| formula | case | theory | remark | quadrupole coupling C_Q of ¹⁷O [MHz] |
|---|---|---|---|---|
| amorphous In-Ga-Zn oxide (In:Ga:Zn = 3:2:1) | O atom (bonded to 1 In and 2 Ga at 1.88 to 2.21 Å), defect-free, quenched sample 6 | HSE06 on r2SCAN geometries | such values missed their lab check; a learned potential made the glass | 5.39 |